Calculated properties

| compound | symmetry | theory | result |
|---|---|---|---|
| NiP4Si3 | P-43m, No. 215 | HSE06, on the structure from r²SCAN | electronic contribution to the relative permittivity at the HSE06 level 13.98 |
| AlBS3 | P-31m, No. 162 | r²SCAN+D4 | cell volume per atom 17.6 Å^3/atom |
| As3Pb | R-3m, No. 166 | anisotropic Eliashberg theory in PBEsol | superconducting transition temperature from anisotropic Eliashberg theory 0.2 K |
| HfO6Pb2Sn | R3, No. 146 | DFT (r2SCAN) | theoretical bandgap 3.44 eV |